Calculated properties

α-cristobalite SiO₂(101) surface with 4.9 single silanols/nm², etch step (*O)3GeF + H2O(g) → (*O)2GeF(OH) + *OH (H2O breaking the Ge-O back bond; Ge in place of the reacting Si atom), lateral cell size: 1.63 nm² by r2SCAN+rVV10 -> d(Ge–O) of the new bond in the product 1.75 Å, d(O–H) of the new bond in the product 0.98 Å
clean Si(001)-(2×1) surface with rebonded SB step edges, reaction Ge2H6(g) → Ge2H5* + H* (dissociative adsorption) at two neighbouring rebonded atoms at a step's foot (bare Si and bare Si), 4.73 nm² simulation cell by HSE06-D3(BJ)//r2SCAN+rVV10 (remark: r2SCAN+rVV10 missed its lab check on barriers; a structure isn't fully relaxed; the steps were kept buckled, though a level form with spins is lower in some methods) -> reverse activation barrier Ea(rev) 2.12 eV
gaseous EtPO3H2, name: ethylphosphonic acid by binary-encounter-Bethe (BEB) theory on Hartree-Fock orbitals with an ωB97M-V threshold (remark: not checked against measurements) -> electron collisional ionisation rate coefficient in a Maxwellian plasma with kT_e = 2 eV 1e-16 m³/s, electron collisional ionisation rate coefficient in a Maxwellian plasma with kT_e = 3 eV 1.2e-15 m³/s, electron collisional ionisation rate coefficient in a Maxwellian plasma with kT_e = 5 eV 1e-14 m³/s, electron collisional ionisation rate coefficient in a Maxwellian plasma with kT_e = 10 eV 6.6e-14 m³/s
adlayer of NH₃ on the Si termination of NiSi₂(111), periodic surface cell of 1.15 square nanometres by harmonic free energies on r2SCAN+rVV10//rev-vdW-DF2 (remark: not checked against measurements; rough, and ignores reactions) -> steady coverage at thermodynamic equilibrium under 10 Pa NH₃ at 200 °C 0.0 per nm², steady coverage at thermodynamic equilibrium under 10 Pa NH₃ at 300 °C 0.0 per nm², steady coverage at thermodynamic equilibrium under 10 Pa NH₃ at 400 °C 0.0 per nm²
thermal ALD of Mo on Mo(110) using sequential pulses of Mo(acac)3, O₂ and H₂, doses: 10 Pa for 2 s then 100 Pa for 10 s then 100 Pa for 10 s, with 5 s purges, acac: acetylacetonate by a mean-field microkinetic model on r2SCAN+rVV10//rev-vdW-DF2 (worse than guessing on published processes) (remark: this model missed its lab check; the precursor already loosens a ligand as it lands; the model has no sink for the precursor's carbon, so any that stays limits growth; saturation is unsure, as dense layers rebuild the surface; no growth of Mo, with solid MoO2 favoured; that may be false, as this functional puts deposition too far uphill) -> net per-cycle Mo growth at 100 °C 0.00 atoms/nm², net per-cycle Mo growth at 200 °C 0.00 atoms/nm², net per-cycle Mo growth at 300 °C 0.00 atoms/nm²
diamond-cubic Ge, Asᵢ diffusion, path: the lowest for long-range travel, charge +1 by DFT-PBEsol (remark: a rival form or path lies close; the same calculation in r2SCAN missed its lab check) -> lowest eigenvalue of the saddle-point elastic dipole tensor relative to the orientation-averaged ground state (positive for lattice expansion) -9.5 eV, intermediate principal component of the activation elastic dipole, saddle point minus orientation-averaged ground state (positive if it expands the crystal) -0.7 eV, largest principal value of the saddle-point elastic dipole tensor relative to the orientationally averaged ground-state dipole tensor (positive for lattice expansion) 6.9 eV
the gas-phase reaction Al(C2H5)2(CH3O) → AlH(C2H5)2 + HCHO by transition-state theory on ωB97M-V//PBE0-D3(BJ) with Lindemann falloff (remark: this method missed its lab check on main-group rates; the saddle lies below the separated products) -> log₁₀ of the unimolecular rate constant k_uni (s⁻¹) at 300 °C in 100 Pa of N₂ -4.3
alpha-Al2O3 (space group R-3c), Se on O's site, net spin 1 μB at charge +3 and 0 μB at charge +2, in a metastable form at charge +3 by DD-r2SCAN (remark: one charge is never the lowest (negative U); such values missed their lab check) -> vertical photoluminescence energy for electron capture at charge +3 6.29 eV, vertical absorption energy for exciting an electron from the defect at charge +2 to the conduction band 9.43 eV, vertical emission energy for radiative capture of a hole by the defect in charge state +2 0.72 eV, E_abs for hole photoemission to the valence band from q = +3 (vertical) 3.86 eV
Hf₀.₅Zr₀.₅O₂ + 6.25 at.% Y (cation basis), orthorhombic Pbca, antipolar, with 1.56% of O sites empty to balance the dopant charge, polar-phase (111) in-plane lattice, ε∥ = +3%, this phase in its lowest-energy epitaxial orientation, single quasirandom Hf₁₅Zr₁₅Y₂O₆₃ supercell by DFT-r2SCAN (remark: not checked against measurements) -> short lattice constant of the pseudocubic cell 5.124 Å, intermediate pseudocubic lattice parameter 5.164 Å, longest pseudocubic axis 5.315 Å
H-terminated 4H-SiC(0001) (one H per surface Si atom), reaction Si-H* + HfCl4 → Si-Cl* + HfHCl3, 0.98 nm² periodic slab model by ωB97M-V//r2SCAN+rVV10 (remark: r2SCAN+rVV10 missed its lab check on barriers; on the hexagonally stacked one of this polytype's two terraces) -> transition-state energy relative to the adsorbed state 1.61 eV, apparent barrier (transition state vs. separated reactants) 1.20 eV
reaction Ru(C2H5)Cp(CO)2* → Ru(C2H4)Cp(CO)2* + H* on Ru(0001) precovered with 10.1 H per nm², periodic surface cell of 1.59 square nanometres by r2SCAN+rVV10//rev-vdW-DF2 (remark: the same calculation in rev-vdW-DF2 missed its lab check on clean surfaces' barriers; the search may have missed a lower arrangement of the layer) -> activation barrier relative to the adsorbed reactant 0.78 eV, apparent activation energy relative to the gas-phase reactant -2.14 eV, coverage-induced shift of the transition-state energy from its clean-surface value, both relative to the gas phase 0.46 eV
dissociative (e,2e) reaction of gas-phase HfClBr₂ leading to neutral HfClBr and the Br⁺ ion by B2GP-PLYP-D3(BJ)//ωB97X-D3(BJ) (remark: not checked against measurements) -> 0 K thermochemical threshold energy 16.23 eV
amorphous In-Ga-Zn-O (In:Ga:Zn = 1:1:2), Zn atom (neighbours O at 1.90, 1.98, 2.02 and 2.06 Å; nearest metal Zn at 3.05 Å; 2.55 Å from the defect) at interstitial H (charge +1; as a hydroxyl; nearest metals Zn at 2.5 Å, Zn at 2.6 Å, In at 2.8 Å, Zn at 2.8 Å and Zn at 2.9 Å) by DFT-r2SCAN (remark: such values missed their lab check; a learned potential made the glass; the sign means little, as η is near 1) -> ⁶⁷Zn NMR quadrupolar coupling parameter C_Q 15.7 MHz, quadrupole asymmetry parameter η 0.91
amorphous TiO2 with 4.1 OH per nm², reaction Hf(OiPr)4 → Hf(OiPr)3* + OiPr* (Hf(OiPr)4 = tetraisopropoxohafnium), 1.46 nm² cell, gas at 10 Pa by transition-state theory on HSE06-D3(BJ)//r2SCAN+rVV10 (remark: r2SCAN+rVV10 missed its lab check on sticking probabilities; a lower path may exist; one patch of a glass that a learned potential made; the product can fall back, so it assumes a further step that takes 1 s) -> log10(r_net / s⁻¹) per site at 150 °C, competing reactions neglected -3.2, log10(r_net / s⁻¹) per site at 250 °C, competing reactions neglected -2.3, log10(r_net / s⁻¹) per site at 350 °C, competing reactions neglected -1.6, log10(r_net / s⁻¹) per site at 450 °C, competing reactions neglected -1.3
amorphous In-Ga-Zn-O (In:Ga:Zn = 4:2:3), O atom (bonded to 1 In, 1 Ga and 1 Zn at 1.80 to 2.05 Å), quenched structure 5, no defects by LAK on r2SCAN geometries (remark: such values missed their lab check; a learned potential made the glass) -> C_Q(¹⁷O) 3.17 MHz
AlCl₃ on the Si₀.₅Ge₀.₅(100) surface bearing OH on Si and H on Ge of every dimer in the alternate-side configuration, intact molecule, surface coverage 0.82 nm^-2 by r2SCAN+rVV10 (remark: one random arrangement of the alloy) -> Bader charge on the adsorbate (net, positive for electron loss) 0.00 e, vacuum level shift upon adsorption 0.91 eV